DFT results

Within r²SCAN, MgAg6Al (P4/mmm, #123) is found to have a resistivity at 300 K of 5.8 μΩ cm.

Hf2Ru6B (Fm-3m) was studied in rVV10, where its volume equals 14.7 Å³/atom.